First-principles data

Within r²SCAN, Mg2AgAlSe4 (space group I-42m) is found to have a θ$_{D}$ from elastic constants of 237.4 K.